{"compound": "wurtzite aluminium nitride", "system": "Y_Al-Ge_Al, charge 0, spin 1/2, about C1 symmetry, nucleus: N with 3 Al at 1.87 to 1.92 Å and 1 Ge at 1.95 Å, 1.95 Å from the atom with the most spin", "method": "DFT-HSE06", "remark": "this charge is never the stable one", "l = 1 component of the spin population in the atom's PAW sphere [electrons]": 0.073}
{"compound": "monoclinic hafnium(IV) oxide", "system": "S_O-Mg_Hf, charge -1, spin 1/2, on the O site with 3 Hf at a mean 2.08 Å, about C1 symmetry, nucleus: O with 3 Hf at 2.08 to 2.14 Å, 3.0 Å from the atom with the most spin", "method": "DFT-HSE06", "remark": "this charge is never the stable one", "l = 1 component of the spin population in the atom's PAW sphere [electrons]": 0.019}